Simulation summary

formula	symmetry	system	functional	remark	result
NbTi₂C₃	P-3m1, no. 164	(10-10) slab, 10.7 Å thin film	r²SCAN	-	surface energy γ 3.8 J/m^2
W2NiP3	C2/m	(100) surface, 6.1 Å film	HSE	-	work function φ 4.6 eV
Ag₈Sn	I4/mmm, no. 139	-	optB88-vdW	doubtful	DOS near EF (about ±0.4 eV) 0.259 states/eV per atom
Ti₅Te	Cmmm, no. 65	-	r²SCAN+SOC	-	DOS near EF (about ±0.2 eV) 1.157 states/eV per atom
Pt2PdCu3	P4/mmm	-	HSE	-	calculated energy gap 0.0 eV
Zr₂NiZn₃	-	(10-10)-cut slab, film thickness ~9 Å, plane indexed on the ordered lattice, Hg replacing the outermost Zn atoms	GGA-PBEsol	-	net magnetic moment μ 0.1 Bohr magnetons per atom
GeSi₈C₃	Pmm2, no. 25	-	LDA	-	DOS near EF (about ±0.4 eV) 0.110 states/eV per atom
ilmenite-type ZnGeO3	R-3	Mn substituting for Ge, 1 in 8	HSE	-	ΔE_sub 0.2 eV